Simulation summary

| formula | method | remark | energy change upon incorporation by exchange with a surface atom [eV] |
|---|---|---|---|
| a single Al adatom on Al(111) with Bi in a quarter of its top layer | r²SCAN+rVV10 | the adatom is metastable, as it's lower once it enters or rearranges the surface; the added element's arrangement is assumed | -1.055 |